Computed values

crystal & symmetry & case & functional & remark & result \\
\hline
YNaPb$_{2}$S$_{4}$ & P2/m & - & DFT (PBEsol) & - & average electron effective mass 0.35 mₑ \\
LaYAl$_{2}$ & Fm$\bar{3}$m & - & MS0 & - & calculated bandgap 0.0 eV \\
TaCoAl & P$\bar{6}$2m & - & DFT-LDA & - & density of electronic states g(E) within roughly 0.2 eV on either side of the Fermi level 0.521 states/eV per atom \\
monoclinic Y-Mn-In compound YMn3In9 & C2/m & - & r2SCAN meta-GGA & - & density of electronic states g(E) within roughly 0.4 eV on either side of the Fermi level 0.512 states/eV per atom; electron spin polarization in an energy window around E$_{F}$ -27.20 %; maximum local spin moment 3.939 Bohr magnetons \\
Ge3Si3C4 & R3m & - & rev-vdW-DF2 & - & density of electronic states g(E) within roughly 0.2 eV on either side of the Fermi level 0.222 states/eV per atom \\
HfZrPtS$_{6}$ & Cm & on the lattice of HfZrPtSe6 & HSE06 hybrid DFT & - & calculated bandgap 2.0 eV \\
HgGaAlSe$_{3}$Te & P1 & - & MS2 & doubtful: it includes the strain energy of another functional's geometry & formation enthalpy -0.6 eV atom⁻¹ \\
AlCrRh$_{4}$Ga$_{2}$ & P4/mmm & - & SevenNet-l3i5 (machine-learned potential) & - & maximum zone-centre phonon frequency ω$_{max}$ of the modelled cell 307.3 1/cm \\
Sn5S6Te4 & P3m1 & +1.6% biaxial strain in the (0001) plane, other dimensions held & rev-vdW-DF2 & doubtful & strain energy per atom 4.003 meV atom⁻¹ \\
RhPt3 & Pm-3m & -1.2% biaxial strain in the (001) plane & vdW-DF-cx & - & density of electronic states g(E) within roughly 0.2 eV on either side of the Fermi level 1.765 states/eV per atom; average electron speed at the Fermi level 3.518 10⁵ m/s; strain energy per atom 4.516 meV atom⁻¹; average in-plane normal stress (+ tensile, − compressive) -4.234 GPa \\
C5H10N2O7P2 & P-1 & at 4 GPa & r2SCAN+D4 & - & calculated bandgap 5.1 eV \\
Ag$_{3}$C & P6$_{3}$22 & - & DFT (PBEsol) & without LO-TO splitting & highest optical phonon frequency at Γ 485 1/cm \\